amorphous SiO2 with 4.1 OH per nm², bis(ethylcyclopentadienyl)ruthenium adsorbed on a full inhibitor layer of butyltrihydroxysilane (bound by Si(nBu)(OH)3 + H* → SiC4H11O2* + H2O; 2.8 per nm²), 1.45 nm² cell by transition-state theory on rev-vdW-DF2//r2SCAN+rVV10 (remark: not checked against measurements; one patch of a glass that a learned potential made; the slab has a lower form; with estimated vibrations) -> Arrhenius activation energy of molecular desorption (250 °C) 0.66 eV, log10 of the rate constant of molecular desorption in s⁻¹ (150 °C) 10.4, log10 of the rate constant of molecular desorption in s⁻¹ (250 °C) 11.9, log10 of the rate constant of molecular desorption in s⁻¹ (350 °C) 12.9